densified amorphous SiO2; HSE06 on r2SCAN+rVV10 cells (remark: the glass is a bond-switching model); calculated band gap including tail states 7.54 eV
amorphous indium zinc oxide with In:Zn = 5:1; HSE06 (remark: a learned potential made the glass; this method's gaps are too narrow, to judge by measurements; larger cells give narrower gaps); calculated bandgap with tail states included 1.86 eV
amorphous gallium zinc oxide with Ga:Zn = 5:1; TASK (remark: a learned potential made the glass; this method's gaps are too narrow, to judge by measurements; larger cells give narrower gaps); calculated bandgap with tail states included 3.37 eV
amorphous InGaZnO4; DD-RSH-CAM (Thomas-Fermi range) (remark: a learned potential made the glass; this method's gaps are too wide, to judge by measurements; larger cells give narrower gaps); calculated bandgap with tail states included 4.22 eV
amorphous phase of LaAlO<sub>3</sub>; PBEsol on r2SCAN+rVV10 cells (remark: a learned potential made the glass); calculated band gap including tail states 3.61 eV
amorphous In-Ga-Zn oxide (In:Ga:Zn = 1:4:1); G₀W₀@r2SCAN (remark: a learned potential made the glass; larger cells give narrower gaps); calculated bandgap with tail states included 3.59 eV
amorphous SiOₓ with x = 1.5; HSE06 on r2SCAN+rVV10 cells (remark: the glass is a bond-switching model); calculated band gap including tail states 4.02 eV
amorphous In-Ga-Sn oxide (In:Ga:Sn = 1:1:1); DD-RSH-CAM (Thomas-Fermi range) (remark: a learned potential made the glass; not checked against measurements; this method's gaps are too wide, to judge by measurements on In-Ga-Zn oxides; larger cells give narrower gaps); calculated bandgap with tail states included 4.10 eV
amorphous indium scandium oxide with In:Sc = 5:1; DD-PBE0 (remark: a learned potential made the glass; not checked against measurements; larger cells give narrower gaps); calculated bandgap with tail states included 3.09 eV
amorphous phase of TiO<sub>2</sub>; HSE06 on r2SCAN+rVV10 cells (remark: a learned potential made the glass); calculated band gap including tail states 4.20 eV